Within LAK on r2SCAN geometries, a Zn atom (bonded to 4 O; 2.68 Å from the defect) at an O vacancy (charge +2; the missing O was bonded to 3 In and 1 Zn; nearest metals In at 2.2 Å, In at 2.3 Å, In at 2.6 Å, Zn at 2.7 Å and Ga at 3.1 Å) in amorphous InGaZnO4 (cooled at 3 K/ps) (remark: such values missed their lab check; a learned potential made the glass) is found to have a quadrupole coupling C_Q of ⁶⁷Zn of -18.8 MHz.